- β-silicon nitride, silicon-site boron paired with interstitial hydrogen, net spin 0 μB at charge 0 and 1 μB at charge -1, in a metastable form at charge 0: HSE06 + one-dimensional multiphonon theory (remark: a lower electronic state was found; one charge is never the lowest (negative U); the carrier changes its orbital on the way; one vibration describes it poorly; from an extrapolated curve; such values missed their lab check badly, and real capture can be far faster) direct NMP electron capture cross section, 300 K, charge state 0 1.9e-20 cm², direct NMP electron capture cross section, 150 K, charge state 0 2.4e-20 cm², direct NMP electron capture cross section, 450 K, charge state 0 2.7e-20 cm², direct multiphonon rate coefficient for electron capture at room temperature into the defect with initial charge q = 0 2.6e-13 cm³/s, apparent activation energy for thermally activated electron capture, from σ_n(T) near 300 K, capture at charge 0 0.00 eV
- InGaZnO4 (P2/m), interstitial O, with its cations ordered, net spin 1 μB at charge +1 and 0 μB at charge 0: r²SCAN + one-dimensional multiphonon theory with HSE06 coupling (remark: one charge would lose its carrier to a band; from an extrapolated curve; other routes probably dominate; such values missed their lab check badly, and real capture can be far faster) direct NMP electron capture cross section, 300 K, charge state +1 3.1e-20 cm², hole capture cross section by direct multiphonon emission at room temperature for the defect in charge state 0 2.6e-21 cm²
- cubic indium oxide, indium-site scandium, on the In site with 6 O neighbours at a mean 2.19 Å, net spin 1 μB at charge +1 and 0 μB at charge 0: DD-r²SCAN + one-dimensional multiphonon theory with HSE06 coupling (remark: the host also self-traps holes; from an extrapolated curve; such values missed their lab check badly, and real capture can be far faster) hole capture cross section by direct multiphonon emission at room temperature for the defect in charge state 0 8.3e-15 cm²
- monoclinic HfO2 (P21/c), vacancy of Hf, net spin 0 μB at charge -2 and 1 μB at charge -3, in a metastable form at charge -3: HSE06 + one-dimensional multiphonon theory (remark: one charge is never the lowest (negative U); the carrier changes its orbital on the way; one vibration describes it poorly; the host also self-traps holes; from an extrapolated curve; other routes probably dominate; such values missed their lab check badly, and real capture can be far faster) hole capture cross section by direct multiphonon emission at room temperature for the defect in charge state -3 1.3e-16 cm², hole capture cross section by direct multiphonon emission at 150 K for the defect in charge state -3 4.1e-21 cm², hole capture cross section by direct multiphonon emission at 450 K for the defect in charge state -3 3.4e-15 cm², C_p (300 K, direct multiphonon capture, defect charge q = -3 before capture) 8.3e-10 cm³/s, activation energy of the hole capture cross section near 300 K for charge state -3 0.26 eV
- wurtzite AlN (P63mc), C on N's site, net spin 0 μB at charge +3 and 1 μB at charge +2: HISS + one-dimensional multiphonon theory with HSE06 coupling (remark: one charge is never the lowest (negative U); a lower electronic state was found; the spin is unsure; the repulsion is overstated; such values missed their lab check badly, and real capture can be far faster) hole capture cross section by direct multiphonon emission at room temperature for the defect in charge state +2 6.3e-24 cm²
- ordered Hf0.5Zr0.5O2 (Pc), hafnium-site magnesium, net spin 1 μB at charge -1 and 0 μB at charge -2: HSE06 + one-dimensional multiphonon theory (remark: one charge is never the lowest (negative U); the host also self-traps holes; from an extrapolated curve; near or past the s-wave limit, so it only shows fast capture; such values missed their lab check badly, and real capture can be far faster) hole capture cross section by direct multiphonon emission at room temperature for the defect in charge state -2 7.2e-13 cm², hole capture cross section by direct multiphonon emission at 150 K for the defect in charge state -2 1.6e-12 cm², hole capture cross section by direct multiphonon emission at 450 K for the defect in charge state -2 4.3e-13 cm², C_p (300 K, direct multiphonon capture, defect charge q = -2 before capture) 5.3e-06 cm³/s, activation energy of the hole capture cross section near 300 K for charge state -2 -0.03 eV
- diamond-cubic Ge (Fd-3m), C on Ge's site next to interstitial H, net spin 1 μB at charge 0 and 0 μB at charge -1, in a metastable form at charge -1: r²SCAN + one-dimensional multiphonon theory with HSE06 coupling (remark: from an extrapolated curve; other routes probably dominate; such values missed their lab check badly, and real capture can be far faster) hole capture cross section by direct multiphonon emission at room temperature for the defect in charge state -1 9.8e-15 cm²
- beta-Ga2O3 (C2/m), W on Ga's site, on the Ga site with 6 O neighbours at a mean 2.00 Å, net spin 2 μB at charge +1 and 3 μB at charge 0: HSE06 + one-dimensional multiphonon theory (remark: the carrier changes its orbital on the way; other routes probably dominate; such values missed their lab check badly, and real capture can be far faster) direct NMP electron capture cross section, 300 K, charge state +1 3.4e-16 cm², direct NMP electron capture cross section, 150 K, charge state +1 1.2e-16 cm², direct NMP electron capture cross section, 450 K, charge state +1 7.8e-16 cm², direct multiphonon rate coefficient for electron capture at room temperature into the defect with initial charge q = +1 7.7e-09 cm³/s, apparent activation energy for thermally activated electron capture, from σ_n(T) near 300 K, capture at charge +1 0.06 eV
- 4H-silicon carbide, silicon-site boron paired with a carbon vacancy, on the hexagonal site of C and the quasi-cubic site of Si, net spin 0 μB at charge +1 and 1 μB at charge 0, in a metastable form at charge +1: DD-r²SCAN + one-dimensional multiphonon theory with HSE06 coupling (remark: from an extrapolated curve; other routes probably dominate; such values missed their lab check badly, and real capture can be far faster) direct NMP electron capture cross section, 300 K, charge state +1 1.3e-16 cm²
- gallium nitride, nitrogen-on-gallium antisite defect, net spin 1 μB at charge -1 and 2 μB at charge -2: HISS + one-dimensional multiphonon theory with HSE06 coupling (remark: the spin is unsure; from an extrapolated curve; other routes probably dominate; such values missed their lab check badly, and real capture can be far faster) hole capture cross section by direct multiphonon emission at room temperature for the defect in charge state -2 4.4e-22 cm²
- zinc-blende GaAs (F-43m), Ru on Ga's site, net spin 0 μB at charge +1 and 1 μB at charge 0: HSE06 + one-dimensional multiphonon theory (remark: from an extrapolated curve; other routes probably dominate; such values missed their lab check badly, and real capture can be far faster) direct NMP electron capture cross section, 300 K, charge state +1 1.9e-21 cm², direct NMP electron capture cross section, 150 K, charge state +1 1.8e-24 cm², direct NMP electron capture cross section, 450 K, charge state +1 7.6e-20 cm², direct multiphonon rate coefficient for electron capture at room temperature into the defect with initial charge q = +1 8.9e-14 cm³/s, apparent activation energy for thermally activated electron capture, from σ_n(T) near 300 K, capture at charge +1 0.26 eV
- CuAu-type In0.5Ga0.5As, gallium-site iridium, net spin 0 μB at charge +2 and 1 μB at charge +1: HISS + one-dimensional multiphonon theory with HSE06 coupling (remark: such values missed their lab check badly, and real capture can be far faster) hole capture cross section by direct multiphonon emission at room temperature for the defect in charge state +1 1.2e-15 cm²
- α-Al2O3 (R-3c), Pd on Al's site, net spin 2 μB at charge -1 and 1 μB at charge -2: HSE06 + one-dimensional multiphonon theory (remark: from an extrapolated curve; such values missed their lab check badly, and real capture can be far faster) direct NMP electron capture cross section, 300 K, charge state -1 2.6e-19 cm², direct NMP electron capture cross section, 150 K, charge state -1 4.2e-20 cm², direct NMP electron capture cross section, 450 K, charge state -1 7.7e-19 cm², direct multiphonon rate coefficient for electron capture at room temperature into the defect with initial charge q = -1 4.9e-12 cm³/s, apparent activation energy for thermally activated electron capture, from σ_n(T) near 300 K, capture at charge -1 0.07 eV
- hafnon (hafnium silicate), silicon vacancy, net spin 1 μB at charge -3 and 0 μB at charge -4, in a metastable form at charge -3: r²SCAN + one-dimensional multiphonon theory with HSE06 coupling (remark: one charge is never the lowest (negative U); an unsure charge correction; from an extrapolated curve; other routes probably dominate; such values missed their lab check badly, and real capture can be far faster) hole capture cross section by direct multiphonon emission at room temperature for the defect in charge state -4 4e-19 cm²
- silicon, interstitial nitrogen, net spin 0 μB at charge +1 and 1 μB at charge 0: DD-r²SCAN + one-dimensional multiphonon theory with HSE06 coupling (remark: such values missed their lab check badly, and real capture can be far faster) hole capture cross section by direct multiphonon emission at room temperature for the defect in charge state 0 9.1e-18 cm²
- monoclinic zirconia (P21/c), zirconium-site osmium, net spin 1 μB at charge +3 and 2 μB at charge +2: HSE06 + one-dimensional multiphonon theory (remark: the host also self-traps holes; other routes probably dominate; the repulsion is overstated; such values missed their lab check badly, and real capture can be far faster) hole capture cross section by direct multiphonon emission at room temperature for the defect in charge state +2 1.5e-21 cm², hole capture cross section by direct multiphonon emission at 150 K for the defect in charge state +2 6.9e-23 cm², hole capture cross section by direct multiphonon emission at 450 K for the defect in charge state +2 5.7e-21 cm², C_p (300 K, direct multiphonon capture, defect charge q = +2 before capture) 9.4e-15 cm³/s, activation energy of the hole capture cross section near 300 K for charge state +2 0.10 eV